Simulation summary

According to r2SCAN meta-GGA, Mn2Co2OS3 (C2) (transition: Curie) has a magnetic energy difference E_disordered − E_ordered of 85 meV per spin, a ratio of spin-disordered to spin-ordered local moment magnitude of 101 % and a pressure change on spin disordering of 1.4 GPa. At the r2SCAN+U level, CoNbI6 (Pc) (transition: Curie) shows a magnetic energy difference E_disordered − E_ordered of 19 meV per spin, a ratio of spin-disordered to spin-ordered local moment magnitude of 100 % and a pressure change on spin disordering of 0.1 GPa. At the DFT (PBE) level, Fe2P-type FeMnP (transition: Curie) shows a magnetic energy difference E_disordered − E_ordered of 106 meV per spin, a ratio of spin-disordered to spin-ordered local moment magnitude of 85 % and a pressure change on spin disordering of -1.3 GPa. According to r2SCAN meta-GGA, Mn4La5Si4H6 (I4/mmm) (transition: Néel) has a magnetic energy difference E_disordered − E_ordered of 145 meV per spin, a ratio of spin-disordered to spin-ordered local moment magnitude of 99 % and a pressure change on spin disordering of 0.1 GPa. According to r2SCAN meta-GGA, Th2Co17 (R-3m) (transition: Curie) has a magnetic energy difference E_disordered − E_ordered of 249 meV per spin, a ratio of spin-disordered to spin-ordered local moment magnitude of 86 % and a pressure change on spin disordering of 1.2 GPa.